triclinic Cu₉O₈(O₂) (P1̄)
functional: r²SCAN+U+rVV10
maximum magnetic moment on an individual atom: 0.65 μ_B
saturation magnetic polarisation J_s: 0.00 T
energy advantage of parallel spin alignment over the best alternative arrangement: -47 meV per magnetic atom

TaNbRe2 (Fm-3m), (110) surface
functional: PBEsol
specific surface energy: 3.34 J/m²